1. LiSrScBr$_6$ [P-31c]: HSE06 calculated least direct gap 4.64 eV, calculated band gap with spin-orbit coupling 4.44 eV, calculated least direct gap with spin-orbit coupling 4.50 eV
2. Y$_2$PdGa$_2$ [C2/m]: r2SCAN formation energy -0.85 eV per atom
3. MnFe$_3$Co$_4$ [Im-3m]: r2SCAN shear modulus 125 GPa, Young's modulus 311 GPa, Poisson ratio 0.25, density 8.27 g/cm³, hydrostatic bulk modulus 203 GPa, universal anisotropy index 0.32
4. K2ZrAs2S6 [P-3]: r2SCAN+rVV10 electrons per atom (filled shells, K 3p) 6.0, band centre from the valence band top (filled shells, K 3p) -12.85 eV, electrons per atom (filled shells, Zr 4d) 2.5, electrons per atom (filled shells, As 4s) 1.8, band centre from the valence band top (filled shells, As 4s) -10.00 eV, electrons per atom (filled shells, As 4p) 2.8
5. Sc2AsTe [R3m]: r2SCAN volume 23.0 Å³ per atom
6. Ca3Ir4Si4 [I-43m]: r2SCAN plasma frequency 2.21 eV, rms Fermi velocity 2.62 ×10⁵ m/s, resistivity times mean free path 33.3 ×10⁻¹⁶ Ω m²
7. Tl$_2$LaP$_2$S$_7$ [C2/m]: r2SCAN+rVV10 distance to the next valence band 0.02 eV
8. IrAu$_2$Zn$_8$ [Immm]: r2SCAN mean Bader basin volume (Ir) 20.4 Å³, mean Bader basin volume (Au) 22.3 Å³, mean Bader basin volume (Zn) 12.7 Å³
9. V$_4$GaC$_2$Sb [P-6m2]: r2SCAN magnetisation 0.11 T, spin polarisation at Fermi level -2 %
10. Sn$_3$As$_2$Se$_6$ [P-3]: r2SCAN+rVV10 volume 27.8 Å³ per atom
11. RbTl$_2$BSe$_3$ [P2$_1$/m]: r2SCAN+rVV10 nearest neighbours (B–Se) 1.95 Å, nearest neighbours (Tl–Se) 3.13 Å, nearest neighbours (Rb–B) 3.26 Å
12. BiMgF$_5$ [Immm]: r2SCAN electron mass (along a) 0.51 m_e, electron mass (along b) 0.70 m_e, electron mass (along c) 26 m_e
13. Ba$_4$Mn$_2$PtO$_{10}$ [Cmce]: r2SCAN+U shear modulus 51.4 GPa, Young's modulus 133 GPa, Poisson ratio 0.29, density 6.86 g/cm³, hydrostatic bulk modulus 105 GPa, universal anisotropy index 0.12
14. ordered Cs$_{1.5}$Rb$_{0.5}$MoO$_4$ [P-3m1]: r2SCAN electron density of states mass 5.5 m_e, effective density of conduction states at 300 K 3.2e+20 per cm³, distance to the next conduction band 0.06 eV, hole mass 18 m_e, hole density of states mass 19 m_e, effective density of valence states at 300 K 2.1e+21 per cm³
15. Rb$_2$Na$_2$BaF$_7$ [C2/m]: HSE06 sizes of the largest moments within atomic spheres (F) 0.60 μB
16. ScAg$_5$Zn$_6$ [Immm]: r2SCAN states at the Fermi level 0.33 per eV per atom